DFT results

DFT-PBE run on Y3AlO6 [R3] finished: mean electron mass = 0.58 electron masses